Li5NiF8 (Cmmm) by r2SCAN+U -> energy of formation -2.80 eV per atom
Sc2MgAu4Zn (#166) by DFT (r2SCAN) -> energy of formation -0.71 eV per atom
Ni6Ir2Ge (#2) by DFT (r2SCAN) -> energy of formation -0.06 eV per atom
La4NiTe (#11) by DFT (r2SCAN) -> energy of formation -0.65 eV per atom
In2GaBi2 (Ibam) by r2SCAN+rVV10 -> energy of formation 0.09 eV per atom
BaPbBr4 (#123) by r2SCAN+rVV10 -> energy of formation -1.76 eV per atom
V3Mo2Cr (Cmmm) by DFT (r2SCAN) -> energy of formation -0.03 eV per atom
Mg2MnPd4Sb (R-3m) by DFT (r2SCAN) -> energy of formation -0.60 eV per atom
Tl2PrPmSe4 (#10) by r2SCAN+rVV10 -> energy of formation -1.58 eV per atom
RaSr4Se5 (#12) by r2SCAN+rVV10 -> energy of formation -2.34 eV per atom
ZnBeI4 (#23) by r2SCAN+rVV10 -> energy of formation -0.64 eV per atom
RbBe2RhF8 (#166) by DFT (r2SCAN) -> energy of formation -2.81 eV per atom
Hf3Pd2Si3 (#63) by DFT (r2SCAN) -> energy of formation -0.91 eV per atom
Mg5Au (Cmcm) by DFT (r2SCAN) -> energy of formation -0.23 eV per atom
TiNiC (#189) by DFT (r2SCAN) -> energy of formation -0.42 eV per atom
SmPt3B (P4mm) by DFT (r2SCAN) -> energy of formation -1.00 eV per atom